Simulation summary

Compound; System; Method; Remark; Result
amorphous TaN with one added Sn atom; inserted into the largest voids, then relaxed, average over sites; PBEsol on r2SCAN geometries; "the same calculation in r2SCAN missed its lab check; a learned potential made the glass; the glass settled further at some sites; an estimate, as the glass settled further at some sites; single hops understate the barrier to diffusion"; solution energy at the easiest hop's saddle (against bulk Sn) 4.25 eV
amorphous Ti35Al15N50 with one added La atom; inserted into the largest voids, then relaxed, average over sites; r2SCAN; "this method missed its lab check; a learned potential made the glass; an estimate, as the glass settled further at some sites; single hops understate the barrier to diffusion"; solution energy at the easiest hop's saddle (against bulk La) 1.89 eV
amorphous Ta36Si14N50 with one added V atom; inserted into the largest voids, then relaxed, average over sites; PBEsol on r2SCAN geometries; "the same calculation in r2SCAN missed its lab check; a learned potential made the glass; the glass settled further at some sites; other atoms move most in some hops; an estimate, as the glass settled further at some sites; single hops understate the barrier to diffusion"; solution energy at the easiest hop's saddle (against bulk V) 0.67 eV
amorphous TaN with one added Hf atom; inserted into the largest voids, then relaxed, average over sites; PBEsol on r2SCAN geometries; "the same calculation in r2SCAN missed its lab check; a learned potential made the glass; an estimate, as the glass settled further at some sites; single hops understate the barrier to diffusion"; solution energy at the easiest hop's saddle (against bulk Hf) 1.03 eV
amorphous Ni60Nb40 with one added Be atom; inserted into the largest voids, then relaxed, average over sites; PBEsol on r2SCAN geometries; "not checked against measurements; a learned potential made the glass; other atoms move most in some hops"; solution energy at the easiest hop's saddle (against bulk Be) 0.79 eV